DFT results

CH$_{3}$CH$_{2}$OH* → CH$_{3}$CHOH* + H* on Ru(0001) with 2.9 trimethylenemethane units per nm² preadsorbed, 1.02 nm² cell, tmm: trimethylenemethane; rev-vdW-DF2 (remark: this method missed its lab check on clean surfaces' barriers; it binds differently on the clean surface); coverage-induced shift of the transition-state energy from its clean-surface value, both relative to the gas phase 1.20 eV
reaction HI* → H* + I* on Mo(110) precovered with 1.1 PhMe per nm², 1.75 nm² cell; optB88-vdW//rev-vdW-DF2 (remark: the same calculation in rev-vdW-DF2 missed its lab check on clean surfaces' barriers; the clean surface was searched harder than the layer; the clean surface's cell may differ in width; the clean surface's value is doubtful); coverage-induced shift of the transition-state energy from its clean-surface value, both relative to the gas phase 0.07 eV
reaction CoCl$_{2}$* → CoCl* + Cl* on Co/Si-terminated CoSi(100) precovered with 8.5 Cl per nm², 1.17 nm² cell; rev-vdW-DF2 (remark: this method missed its lab check on clean surfaces' barriers; the barrier may be too high, as the path starts above the reactants' lowest state; the surface itself rearranges; the layer rearranges into a higher form than its reference, and a lower one may exist; only an estimate, as no saddle converged); coverage-induced shift of the transition-state energy from its clean-surface value, both relative to the gas phase 3.41 eV
the reaction Si2H6* → 2 SiH3* on Si-terminated NbSi2(10-12) precovered with 9.1 Cl per nm², 1.53 nm² cell; r²SCAN+rVV10//rev-vdW-DF2 (remark: the same calculation in rev-vdW-DF2 missed its lab check on clean surfaces' barriers; the layer has a lower arrangement that the search missed; the surface itself rearranges; counts from the reactant's rearranged layer; the top may be too high, as its layer is in a higher form than the reactant's; the search may have missed a lower arrangement of the layer; may include a further rebuilding of the surface; getting through the layer probably has a higher barrier; only an estimate, as no saddle converged; it binds differently on the clean surface; the clean surface's value is doubtful); coverage-induced shift of the transition-state energy from its clean-surface value, both relative to the gas phase 2.17 eV
MoF$_{6}$* → MoF$_{5}$* + F* step on Mo$_{3}$Si(110) with Si termination and 14.8 F per nm² preadsorbed, 1.35 nm² cell; RPBE//rev-vdW-DF2 (remark: the layer has a lower arrangement that the search missed; the saddle has no imaginary mode on a rigid slab; the surface itself rearranges; the layer rearranges into a higher form than its reference, and a lower one may exist; may include a further rebuilding of the surface; it binds differently on the clean surface); coverage-induced shift of the transition-state energy from its clean-surface value, both relative to the gas phase 1.36 eV
SiH$_{4}$* → SiH$_{3}$* + H* on Ta-precovered, Si-terminated TaSi$_{2}$(10-12) (17.7 Ta/nm²), 1.53 nm² cell; optB88-vdW//rev-vdW-DF2 (remark: the same calculation in rev-vdW-DF2 missed its lab check on clean surfaces' barriers; the layer has a lower arrangement that the search missed; the clean surface's value is doubtful); coverage-induced shift of the transition-state energy from its clean-surface value, both relative to the gas phase -1.90 eV
reaction Ir(EtCp)(cod)* → Ir(EtCp)* + cod* on Ir(211) precovered with 7.7 O per nm², 1.82 nm² cell, cod: 1,5-cyclooctadiene; rev-vdW-DF2 (remark: this method missed its lab check on clean surfaces' barriers; the clean surface was searched harder than the layer; it binds differently on the clean surface); coverage-induced shift of the transition-state energy from its clean-surface value, both relative to the gas phase 2.69 eV
reaction Ru(Me-amd)2(CO)2* → Ru(CH3NC(CH3)NCH2)(Me-amd)(CO)2* + H* on Al-terminated RuAl(100) precovered with 2.5 CH3 per nm², 1.61 nm² cell, Me-amd: N,N'-dimethylacetamidinate; optB88-vdW//rev-vdW-DF2 (remark: the same calculation in rev-vdW-DF2 missed its lab check on clean surfaces' barriers; the barrier may be far too high, as the path may not begin at the reactant's lowest pose; it binds differently on the clean surface); coverage-induced shift of the transition-state energy from its clean-surface value, both relative to the gas phase -0.68 eV
dissociation of MoO$_{2}$Br$_{2}$* into MoOBr$_{2}$* and O* on the Si-terminated (112) surface of tetragonal MoSi$_{2}$ precovered with 12.1 O atoms/nm², 1.24 nm² cell; RPBE//rev-vdW-DF2 (remark: the layer has a lower arrangement that the search missed; the surface itself rearranges; may include a further rebuilding of the surface; only an estimate, as no saddle converged; it binds differently on the clean surface); coverage-induced shift of the transition-state energy from its clean-surface value, both relative to the gas phase 1.99 eV
Al(CH$_{3}$)$_{2}$Cl* → Al(CH$_{3}$)$_{2}$* + Cl* on Al/Ir-terminated IrAl(110) with 2.9 preadsorbed CH$_{2}$CHCH$_{2}$ per nm², 1.02 nm² cell; RPBE//rev-vdW-DF2 (remark: the layer rearranges into a higher form than its reference, and a lower one may exist; the clean surface's value is doubtful); coverage-induced shift of the transition-state energy from its clean-surface value, both relative to the gas phase 1.61 eV
elementary step HCOOH* ⟶ HCOO* + H* on a Rh(111) surface precovered with hexafluoroacetylacetonate at 1.3 nm⁻², 1.57 nm² cell, hfac: hexafluoroacetylacetonate; RPBE//rev-vdW-DF2 (remark: the clean surface's value is doubtful; the clean surface's cell may differ in width); coverage-induced shift of the transition-state energy from its clean-surface value, both relative to the gas phase 0.16 eV
step WOCl$_{4}$* + H* -> WOCl$_{3}$* + HCl* on Si-terminated tetragonal WSi$_{2}$(112) at 7.2 H per nm² precoverage, 1.24 nm² cell; rev-vdW-DF2 (remark: this method missed its lab check on clean surfaces' barriers; the barrier may be too high, as the path starts above the reactants' lowest state; the layer rearranges into a higher form than its reference, and a lower one may exist; the clean surface's value is doubtful; the barrier may be too low, as DFT didn't follow the whole path; the clean surface was searched harder than the layer; DFT didn't follow the whole path; further bonds break past the saddle); coverage-induced shift of the transition-state energy from its clean-surface value, both relative to the gas phase 0.95 eV
Cl loss from Ti(CH$_{3}$)Cl$_{3}$* to form Ti(CH$_{3}$)Cl$_{2}$* and Cl* on the Si-terminated (111) facet of C54-type TiSi$_{2}$ already bearing 17.6 Ti adatoms per nm², 1.36 nm² cell; rev-vdW-DF2 (remark: this method missed its lab check on clean surfaces' barriers; the program warned about an electronic state; the clean surface's value is doubtful); coverage-induced shift of the transition-state energy from its clean-surface value, both relative to the gas phase -5.00 eV
Ni(PF$_{3}$)$_{4}$* → Ni(PF$_{3}$)$_{3}$* + PF$_{3}$* step on a mixed Ni/Si-terminated NiSi(111) slab carrying 2.6 co-adsorbed H per nm², 1.54 nm² cell; optB88-vdW//rev-vdW-DF2 (remark: the same calculation in rev-vdW-DF2 missed its lab check on clean surfaces' barriers; the clean surface was searched harder than the layer); coverage-induced shift of the transition-state energy from its clean-surface value, both relative to the gas phase 0.23 eV
reaction Cu(P(CH3)3)(Cp)* → Cu(P(CH3)3)* + (Cp)* on Al-terminated θ-CuAl2(001) precovered with 6.0 C2H5 per nm², 1.83 nm² cell; r²SCAN+rVV10//rev-vdW-DF2 (remark: the same calculation in rev-vdW-DF2 missed its lab check on clean surfaces' barriers; the saddle has no imaginary mode on a rigid slab; the surface itself rearranges; the layer rearranges into a higher form than its reference, and a lower one may exist; the search may have missed a lower arrangement of the layer; getting through the layer probably has a higher barrier; it binds differently on the clean surface); coverage-induced shift of the transition-state energy from its clean-surface value, both relative to the gas phase 2.78 eV
AlH(CH$_{3}$)$_{2}$* → Al(CH$_{3}$)$_{2}$* + H* on F-precovered, Al-terminated Al$_{3}$Ti(110) (15.0 F/nm²), 1.4 nm² cell; RPBE//rev-vdW-DF2 (remark: the layer has a lower arrangement that the search missed; the saddle has no imaginary mode on a rigid slab; the surface itself rearranges; may include a further rebuilding of the surface; it binds differently on the clean surface); coverage-induced shift of the transition-state energy from its clean-surface value, both relative to the gas phase 0.44 eV